r²SCAN predicts that double perovskite Ba₂ScTaO₆ in #225 has a formation energy of -3.50 eV per atom.
r²SCAN gives spinel Sn3N4 in Fd-3m a formation energy of 0.08 eV per atom.
r2SCAN+rVV10 gives CuMn₂P₂N₅ in #36 a formation energy of -0.56 eV per atom.
r2SCAN+U predicts that Ca₄FeO₅ in #12 has a formation energy of -2.90 eV per atom.
HSE predicts that Li₅B₃C₁₁F₂ in #143 has a formation energy of -0.62 eV per atom.
r²SCAN gives NaNbO₂ in #160 a formation energy of -2.44 eV per atom.
r²SCAN predicts that DyFeB₄ in #123 has a formation energy of -0.48 eV per atom.
r²SCAN predicts that FeGe2 in I4/mcm has a formation energy of 0.10 eV per atom.
r2SCAN+U predicts that Ag2Co2In(PO4)3 in C2/c has a formation energy of -1.95 eV per atom.
r²SCAN predicts that RbNaHgSnTe₄ in #5 has a formation energy of -0.62 eV per atom.
r2SCAN+rVV10 gives KBa2SnBiH2(CN2) in P3m1 a formation energy of -0.61 eV per atom.
vdW-DF-cx gives tin sesquisulfide in #194 a formation energy of -0.41 eV per atom. Experiment gives Sn2S3 (orthorhombic, Pnma) a formation enthalpy of -263.6 kJ/mol (298 K).